Computed values

With DFT-r2SCAN, we obtain for neutral v(Ga) in zinc gallium tin nitride (ZnGa₂SnN₄) (Pmm2, no. 25) (32-atom supercell, elemental reference states) an energy of formation of 6.63 eV. With DFT-HSE06, we obtain for neutral v(Ti) (next to 3 C and 3 N) in NbTi₄CN₄ (R3̄m, no. 166) (40-atom supercell, elemental reference states) (remark: doubtful: it includes the strain energy of another functional's geometry) an energy of formation of 5.32 eV.